Calculations on a surface Si atom (bonded to 4 Ni and Si, and to Si of the adsorbate; 0.1 Å above the adsorbate-free surface's top heavy atom) beside reacted SiH4 (split into SiH3 (on Ni and Si) and H (on Si)) on NiSi(010) (clean surface, Pnma indexing, b = shortest axis) (surface coverage 0.89 nm⁻²) with r²SCAN+rVV10 (remark: the thin slab distorts; the surface is metastable, as it has a lower form; other products may be lower) yield a minimum bond distance r_min(Si–Ni) of 2.28 angstrom, a maximum bond distance r_max(Si–Ni) of 2.65 angstrom, a silicon–silicon bond length of 2.48 angstrom and a surface–adsorbate Si–Si bond distance of 2.33 angstrom.